Calculated properties

Crystal; Case; Theory; Interatomic I-C distance in the activated complex (bond cleaved by the reaction) [Å]; Lower bound on ν‡, the imaginary frequency at the saddle point [1/cm]
bare zinc-blende ZnS(110); etch step CF3I(g) → CF3 (on 1 S) + I (on 1 Zn) (CF3I breaking its C-I bond), 1.22 nm² cell; r2SCAN+rVV10; 3.03; 171